Computed values

Compound	Space group	Case	Method	Remark	Result
CrHf2N3	Immm, no. 71	-	HSE12s	-	DOS near EF (about ±0.2 eV) 0.198 states/eV per atom; spin polarization ratio near the Fermi energy 6.02 %; largest local magnetic moment (spin contribution) 3.119 Bohr magnetons
Au3Co2Ti3	P-62m, no. 189	-	DFT (PBEsol)	-	DOS near EF (about ±0.2 eV) 0.769 states/eV per atom; modulus of rigidity (Hill average) 70.35 GPa; Hill Young's modulus EH 186.9 GPa; elastic constant C11 305.8 GPa; elastic constant C12 131.6 GPa; elastic constant C13 136.9 GPa
CdSe2Sn	P4/mmm, no. 123	(110) surface plane, d_slab = 8.7 Å	r2SCAN meta-GGA	-	DOS near EF (about ±0.2 eV) 0.109 states/eV per atom
LaPdP	P63/mmc	-	r2SCAN meta-GGA	-	DOS near EF (about ±0.2 eV) 0.238 states/eV per atom
As2Pd7Sc	I4/mmm, no. 139	(100) surface plane, d_slab = 6.0 Å	r2SCAN+D3(BJ)	-	DOS near EF (about ±0.2 eV) 0.469 states/eV per atom
CaGa2Mg5	Immm, no. 71	(010) surface plane, d_slab = 12.6 Å	r2SCAN meta-GGA	doubtful	DOS near EF (about ±0.2 eV) 0.388 states/eV per atom
Al2BaPt	R3m, no. 160	-	optB88-vdW	-	DOS near EF (about ±0.2 eV) 0.693 states/eV per atom; avg. Fermi velocity vF 3.675 10⁵ m/s
Pd5Te	C2/m, no. 12	(110) surface plane, d_slab = 9.2 Å	DFT (PBEsol)	-	DOS near EF (about ±0.2 eV) 0.686 states/eV per atom
Ni2SbSc	Fm-3m, no. 225	(110) surface plane, d_slab = 8.7 Å	r2SCAN meta-GGA	doubtful	DOS near EF (about ±0.2 eV) 0.491 states/eV per atom
ordered Hf0.4Zr0.4Ti0.2N	I4mm, no. 107	(110) surface plane, d_slab = 4.5 Å	r2SCAN meta-GGA	-	DOS near EF (about ±0.2 eV) 0.467 states/eV per atom
Mo2TaW	-	(010) thin film, roughly 9 angstroms thick, using the ordered phase's crystallographic axes, outermost molybdenum atoms replaced by ruthenium	DFT-LDA	-	DOS near EF (about ±0.2 eV) 0.980 states/eV per atom
Ag2Pt	-	(10-11) thin film, approximately 11 Å thick, {511} in cubic notation	r2SCAN meta-GGA	-	DOS near EF (about ±0.2 eV) 0.364 states/eV per atom